We ran DD-PBE0 on HSE06 geometries on an interstitial hydrogen atom neighboring a magnesium atom occupying an aluminum lattice site (Hᵢ–Mg(Al)) in theta-Al₂O₃ (charge +1, spin 1/2, on the Al site with 6 O at a mean 1.93 Å, about C1 symmetry, nucleus: O with 2 Al at 1.73 Å and 1 Mg at 1.94 Å, 2.82 Å from the atom with the most spin) (remark: HSE06, which gave the structure, may spread the hole too far) and found that its a_iso(¹⁷O) is -5.03 MHz, its axial component of the ¹⁷O hyperfine tensor, (A∥ − A_iso)/2 is -4.18 MHz, its C_Q(¹⁷O) is 3.33 MHz and its Voronoi spin population of the atom is 0.021 electrons.
When Zn on Ge's site in rutile GeO2 in P42/mnm (charge 0, spin 1, about Cs symmetry, nucleus: O with 2 Ge at 1.83 Å and 1 Zn at 1.98 Å, 2.81 Å from the atom with the most spin, mean of 2 alike) is calculated with PBEsol on HSE06 geometries (remark: another electronic state than HSE06's), the a_iso(¹⁷O) is 1.13 MHz, the axial component of the ¹⁷O hyperfine tensor, (A∥ − A_iso)/2 is 1.49 MHz, the C_Q(¹⁷O) is 6.23 MHz and the Voronoi spin population of the atom is 0.038 electrons.
We ran r2SCAN on HSE06 geometries on a nickel atom occupying a lanthanum lattice site (Ni(La)) in hexagonal La₂O₃ (charge 0, spin 3/2, about C3v symmetry, nucleus: O with 1 Ni at 1.86 Å and 3 La at 2.53 to 2.59 Å, 1.86 Å from the atom with the most spin, mean of 3 alike) (remark: in a test radical the isotropic part was over 25% off the all-electron value) and found that its a_iso(¹⁷O) is -19.4 MHz and its axial component of the ¹⁷O hyperfine tensor, (A∥ − A_iso)/2 is 6.27 MHz.
We ran PBEsol on HSE06 geometries on an yttrium atom occupying a hafnium lattice site neighboring a tungsten atom occupying a hafnium lattice site (Y(Hf)–W(Hf)) in m-HfO₂ (charge 0, spin 1/2, about C1 symmetry, nucleus: O with 1 W at 1.92 Å, 1 Hf at 2.10 Å and 1 Y at 2.34 Å, 1.92 Å from the atom with the most spin) and found that its a_iso(¹⁷O) is 1.91 MHz, its axial component of the ¹⁷O hyperfine tensor, (A∥ − A_iso)/2 is -7.00 MHz, its C_Q(¹⁷O) is -2.65 MHz and its Voronoi spin population of the atom is 0.048 electrons.
When Hf on Zr's site next to Ti on Zr's site in monoclinic ZrO2 in P21/c (charge -2, spin 1, about C1 symmetry, nucleus: O with 2 Zr at 2.11 to 2.20 Å, 1 Hf at 2.12 Å and 1 Ti at 2.31 Å, 2.31 Å from the atom with the most spin) is calculated with r2SCAN on HSE06 geometries (remark: in a test radical the isotropic part was over 25% off the all-electron value), the a_iso(¹⁷O) is 0.14 MHz and the axial component of the ¹⁷O hyperfine tensor, (A∥ − A_iso)/2 is 0.42 MHz.
We ran DD-PBE0 on HSE06 geometries on Rh on Zn's site in wurtzite ZnO in P63mc (charge 0, spin 3/2, about C3v symmetry, nucleus: O with 4 Zn at 1.96 to 1.98 Å, 5.01 Å from the atom with the most spin, mean of 6 alike) and found that its a_iso(¹⁷O) is -0.94 MHz, its axial component of the ¹⁷O hyperfine tensor, (A∥ − A_iso)/2 is -0.21 MHz and its Voronoi spin population of the atom is 0.003 electrons.
We ran DD-PBE0 on HSE06 geometries on a platinum atom occupying a titanium lattice site (Pt(Ti)) in rutile TiO₂ (charge +2, spin 1, about C1 symmetry, nucleus: O with 1 Pt at 1.96 Å and 2 Ti at 1.97 to 1.99 Å, 2.52 Å from the atom with the most spin, mean of 2 alike) and found that its a_iso(¹⁷O) is -1.93 MHz, its axial component of the ¹⁷O hyperfine tensor, (A∥ − A_iso)/2 is -7.84 MHz, its C_Q(¹⁷O) is -5.78 MHz and its Voronoi spin population of the atom is 0.084 electrons.
We ran r2SCAN on HSE06 geometries on a sulfur atom occupying an oxygen lattice site neighboring a carbon atom occupying an oxygen lattice site (S(O)–C(O)) in β-Ga₂O₃ (charge +1, spin 1/2, on the O site with 3 Ga at a mean 1.91 Å and the O site with 3 Ga at a mean 1.91 Å, about C1 symmetry, nucleus: O with 3 Ga at 1.84 to 1.92 Å, 2.9 Å from the atom with the most spin) (remark: this charge is never the stable one; in a test radical the isotropic part was over 25% off the all-electron value) and found that its a_iso(¹⁷O) is -13.9 MHz and its axial component of the ¹⁷O hyperfine tensor, (A∥ − A_iso)/2 is -5.43 MHz.